DFT results

unsupported 5-cation-layer (111) slab cleaved from ferroelectric o-Hf0.5Zr0.5O2 (Pca21), 1 H2O adsorbed for every 45 Å² of each face, alternately stacked Hf and Zr planes, polar direction parallel to c; r2SCAN+rVV10 (remark: not checked against measurements); ⟨d(M–OH)⟩ for OH bound to 1 cation on the P− face 2.02 angstrom; average QTAIM charge of OH with 1 cation neighbor at the surface with negative polarization charge -0.64 e; mean bond length ⟨d⟩ between OH and its 2 cation neighbours on the face with negative bound charge 2.14 angstrom; mean q_Bader of OH bound to 2 cations (P− surface) -0.68 e